DFT results

r2SCAN+rVV10//rev-vdW-DF2 gives N$_{2}$H$_{4}$(ads) → NH$_{2}$NH(ads) + H(ads) on acetylacetonate-covered Ru(0001) (2.5 ligands/nm²) (1.59 nm² cell, acac: acetylacetonate) (remark: the same calculation in rev-vdW-DF2 missed its lab check on clean surfaces' barriers; the barrier may be too high, as the path starts above the reactants' lowest state; the clean surface's cell may differ in width) an energy of the transition state less that on the clean surface, both relative to the gas of -0.14 eV.

HSE06 on r2SCAN geometries (VASP) gives S on Sb's site at the intrinsic stacking fault on (111) in AlSb in F-43m (charge +1) (remark: not checked against measurements; uncertain by about 0.005 eV from the potential step across the fault) a segregation energy (on the site nearest the fault plane, negative if bound, from the side of the polar fault on which the guest's energy is lower) of 0.004 eV.

r2SCAN-D4//ωB97X-D3(BJ) predicts that the dissociative attachment process e + BI$_{2}$ → I + BI⁻ in the gas phase (remark: not checked against measurements) has a thermochemical threshold energy at 0 K of 1.75 eV.

PBEsol ΔSCF on r2SCAN+rVV10 geometries gives an I atom (bonded to Si; accepting 2 H bonds from O; one of 2 alike) of intact adsorbed SiH2I2 on hydroxylated α-Al$_{2}$O$_{3}$(0001) termination with 15.3 μ-OH/nm² (θ = 0.73 nm⁻²) (remark: its lab check passed, but had no case like this) a core-level I 3d5/2 binding energy (from the vacuum level of the adsorbate-free surface, calibrated to one measured line) of 623.36 eV.